Computed values

DFT-HSE06 gives a near-interface Si dangling bond backed by three Si, Al2O3 on Si(001) (0.9 Å into the Si from interface 1, the upper (001) face of Si against Al2O3, total charge 0, reaction: Si-H → bare Si + H in a nearby bond) (remark: one path at one site in one model; the atom ends bonded to another, not bare; the products have a lower arrangement; this method missed its lab check) a reverse barrier of 0.51 eV and a reaction energy (final less initial state) of 1.47 eV. PBE0-D3(BJ)//ωB97X-D3(BJ) predicts that the gas-phase EI fragmentation pathway BCl(AsH3) + e⁻ → [BCl]⁺ + AsH3 + 2e⁻ (remark: not checked against measurements; the neutral has a lower form) has a thermochemical threshold energy at 0 K of 9.80 eV. HISS predicts that Cl occupying the oxygen site in underdense a-InGaZnO4 (ρ = 5.24 g cm⁻³) (O site originally coordinated by Ga (1.82 Å), Zn (1.90 Å) and In (2.11 Å)) (remark: a learned potential made the glass; not checked against measurements; one site in one model; the ion has left its site, so it's more like an interstitial near a neutral vacancy) has a transition level below conduction band (+1/-1) of 0.12 eV. r²SCAN+rVV10 predicts that a B atom (in B2H6; bonded to 4 H, and to Zr of the surface) of reacted B2H6 (rearranged) on hydroxylated m-ZrO2(-111) slab with 4.5 bridge-bonded OH per nm² of surface (adsorption density 0.75 nm⁻²) (remark: other products may be lower) has a shortest bond length B-H of 1.20 Å, a longest bond length B-H of 1.30 Å, a bond length B-Zr (to the surface) of 2.84 Å and a height above the adsorbate-free surface's top heavy atom of 1.2 Å.